We ran DFT-PBEsol on CrFeMn2Ta2 (space group C2/m, monoclinic) and found that its isotropic aggregate V_P is 5.475 km s⁻¹, its transverse elastic wave velocity in the polycrystal is 2.729 km s⁻¹ and its θ_D^el is 389.4 K. When Ga4HfMo2Ti5 (space group C2/m, monoclinic) ((001)-plane biaxial strain: +0.8%) is calculated with DFT-r2SCAN, the near-Fermi-level density of states (DOS, window half-width ≈ 0.4 eV) is 0.533 states/eV per atom, the strain energy E_s is 1.722 meV atom⁻¹ and the average in-plane stress (σ_xx + σ_yy)/2 (tensile > 0) is 2.154 GPa. We ran DFT-r2SCAN on F5Rb4Tl (space group I4, tetragonal) and found that its a-axis length is 8.848 Å, its cell parameter along the c axis is 5.681 Å, its ρ_calc is 4.789 g/cm3 and its avg. NN distance r_NN is 2.718 Å. When AgInMgSn (space group P3m1, trigonal) is calculated with DFT-HSE06, the cell volume per atom is 24.6 Å³ per atom.